Simulation summary

crystal	space group	theory	result
tetragonal Au₂ScMg	#123	PET-MAD-S 1.6 (machine-learned potential)	shear modulus (Hill average) 31.99 GPa; Young's modulus (Hill average) 84.83 GPa; energy relative to the Fm-3m structure 24.03 meV/atom; Poisson's ratio (Hill average) 0.326; longitudinal speed of sound in a polycrystal 3.476 km/s; transverse speed of sound in a polycrystal 1.767 km/s
trigonal RhBaSiO₆	#149	SevenNet-l3i5 (machine-learned potential)	shear modulus (Hill average) 34.85 GPa; Young's modulus (Hill average) 93.58 GPa; elastic constant C11 177.3 GPa; elastic constant C12 101.4 GPa; elastic constant C13 62.17 GPa; elastic constant C33 119.7 GPa
tetragonal SnCs₂Cl₃Br	#107	SevenNet-0 (machine-learned potential)	shear modulus (Hill average) 3.19 GPa; Young's modulus (Hill average) 8.85 GPa; elastic constant C11 27.16 GPa; elastic constant C12 6.21 GPa; elastic constant C13 7.24 GPa; elastic constant C33 20.53 GPa
trigonal Mo₂NaCs₃O₈	#164	PET-OMAD-S (machine-learned potential)	shear modulus (Hill average) 12.15 GPa; Young's modulus (Hill average) 31.42 GPa; elastic constant C11 42.67 GPa; elastic constant C12 20.54 GPa; elastic constant C13 8.70 GPa; elastic constant C33 67.05 GPa
tetragonal SnNi₂In	#123	PET-OMat-S (machine-learned potential)	shear modulus (Hill average) 24.52 GPa; Young's modulus (Hill average) 68.60 GPa; elastic constant C11 150.5 GPa; elastic constant C12 87.78 GPa; elastic constant C13 100.6 GPa; elastic constant C33 136.6 GPa
tetragonal CdBe₄S₅	#119	PET-OMAD-S (machine-learned potential)	shear modulus (Hill average) 46.69 GPa; Young's modulus (Hill average) 118.4 GPa; elastic constant C11 156.2 GPa; elastic constant C12 30.83 GPa; elastic constant C13 62.73 GPa; elastic constant C33 142.4 GPa
trigonal Al₂Mo₃W₃C₄	#156	PET-MAD-S 1.6 (machine-learned potential)	shear modulus (Hill average) 99.53 GPa; Young's modulus (Hill average) 260.1 GPa; elastic constant C11 314.4 GPa; elastic constant C12 141.3 GPa; elastic constant C13 183.9 GPa; elastic constant C33 403.4 GPa
HfSi	Fm-3m	PET-OMAD-S (machine-learned potential)	shear modulus (Hill average) 48.27 GPa; Young's modulus (Hill average) 127.8 GPa; energy relative to the Pnma structure 279.4 meV/atom; Poisson's ratio (Hill average) 0.324; longitudinal speed of sound in a polycrystal 4.477 km/s; transverse speed of sound in a polycrystal 2.284 km/s
rhombohedral CdPb₄Se₅	#166	PBEsol	shear modulus (Hill average) 24.41 GPa; Young's modulus (Hill average) 64.08 GPa; elastic constant C11 85.93 GPa; elastic constant C12 40.68 GPa; elastic constant C13 44.92 GPa
orthorhombic PtRhW	#44	PET-OMAD-S (machine-learned potential)	shear modulus (Hill average) 135.9 GPa; Young's modulus (Hill average) 353.7 GPa; Poisson's ratio (Hill average) 0.301; longitudinal speed of sound in a polycrystal 5.104 km/s; transverse speed of sound in a polycrystal 2.721 km/s; elastic Debye temperature 370.9 K
tetragonal Zn₄Ag₃Co	#123	SevenNet-l3i5 (machine-learned potential)	shear modulus (Hill average) 15.89 GPa; Young's modulus (Hill average) 45.34 GPa; elastic constant C11 121.6 GPa; elastic constant C12 92.93 GPa; elastic constant C13 96.85 GPa; elastic constant C33 110.9 GPa
Zn3WN4	I-42m	PET-OMat-S (machine-learned potential)	shear modulus (Hill average) 61.97 GPa; Young's modulus (Hill average) 161.6 GPa; elastic constant C11 194.5 GPa; elastic constant C12 107.6 GPa; elastic constant C13 110.9 GPa; elastic constant C33 189.7 GPa
tetragonal Pd₂CaPSi	#107	MACE-MPA-0 (machine-learned potential)	shear modulus (Hill average) 38.39 GPa; Young's modulus (Hill average) 102.0 GPa; elastic constant C11 149.6 GPa; elastic constant C12 50.89 GPa; elastic constant C13 85.02 GPa; elastic constant C33 159.3 GPa
TaNb5N6	P-6m2	MACE-MPA-0 (machine-learned potential)	shear modulus (Hill average) 182.5 GPa; Young's modulus (Hill average) 466.2 GPa; elastic constant C11 603.2 GPa; elastic constant C12 205.0 GPa; elastic constant C13 235.7 GPa; elastic constant C33 576.1 GPa
MoSbAs	Cmc21	PBEsol	shear modulus (Hill average) 79.29 GPa; Young's modulus (Hill average) 198.8 GPa; Poisson's ratio (Hill average) 0.253; longitudinal speed of sound in a polycrystal 5.300 km/s; transverse speed of sound in a polycrystal 3.047 km/s; elastic Debye temperature 377.8 K
Pb4Ta2O9	P63/m	MACE-MPA-0 (machine-learned potential)	shear modulus (Hill average) 24.40 GPa; Young's modulus (Hill average) 67.00 GPa; elastic constant C11 139.7 GPa; elastic constant C12 93.85 GPa; elastic constant C13 62.07 GPa; elastic constant C33 101.0 GPa
trigonal Bi₂SnPbK₂	#156	PET-OMat-S (machine-learned potential)	shear modulus (Hill average) 9.88 GPa; Young's modulus (Hill average) 25.07 GPa; elastic constant C11 34.28 GPa; elastic constant C12 12.98 GPa; elastic constant C13 11.15 GPa; elastic constant C33 25.45 GPa
monoclinic Zn₂BaCs₂Se₄	#12	PBEsol	shear modulus (Hill average) 12.47 GPa; Young's modulus (Hill average) 30.65 GPa; Poisson's ratio (Hill average) 0.229; longitudinal speed of sound in a polycrystal 2.691 km/s; transverse speed of sound in a polycrystal 1.595 km/s; elastic Debye temperature 165.7 K
WRh2Al	P4/mmm	PET-MAD-S 1.6 (machine-learned potential)	shear modulus (Hill average) 117.8 GPa; Young's modulus (Hill average) 299.0 GPa; elastic constant C11 416.2 GPa; elastic constant C12 94.46 GPa; elastic constant C13 155.2 GPa; elastic constant C33 301.9 GPa
monoclinic La₆P₄TeSe	#12	PET-OMat-S (machine-learned potential)	shear modulus (Hill average) 37.28 GPa; Young's modulus (Hill average) 94.36 GPa; highest zone-centre vibration of the computed cell 251.9 cm⁻¹; energy of mixing from La3P2Te and La3P2Se in the Immm structure 1.836 meV/atom; Poisson's ratio (Hill average) 0.266; longitudinal speed of sound in a polycrystal 4.567 km/s
rhombohedral Al₅P₃Sb₂	#160	PET-MAD-S 1.6 (machine-learned potential)	shear modulus (Hill average) 37.09 GPa; Young's modulus (Hill average) 93.78 GPa; elastic constant C11 118.2 GPa; elastic constant C12 41.67 GPa; elastic constant C13 34.74 GPa; elastic constant C33 138.6 GPa
hexagonal Sc₂TeS	#194	PET-MAD-S 1.6 (machine-learned potential)	shear modulus (Hill average) 49.41 GPa; Young's modulus (Hill average) 123.3 GPa; elastic constant C11 130.6 GPa; elastic constant C12 45.47 GPa; elastic constant C13 59.01 GPa; elastic constant C33 149.2 GPa
trigonal TlGeP	#156	PET-MAD-S 1.6 (machine-learned potential)	shear modulus (Hill average) 27.28 GPa; Young's modulus (Hill average) 70.53 GPa; elastic constant C11 93.76 GPa; elastic constant C12 38.03 GPa; elastic constant C13 31.77 GPa; elastic constant C33 121.6 GPa
PdAl	R-3m	PET-OMAD-S (machine-learned potential)	shear modulus (Hill average) 53.38 GPa; Young's modulus (Hill average) 143.5 GPa; elastic constant C11 190.7 GPa; elastic constant C12 134.9 GPa; elastic constant C44 82.27 GPa; highest zone-centre vibration of the computed cell 274.8 cm⁻¹